Calculated properties

Formula  Symmetry  Method  Wire-grid extinction ratio at 365 nm [dB]  Wire-grid transmittance at 365 nm [%]
Li2CdSn  No. 225  Meep, on r²SCAN  22.0  73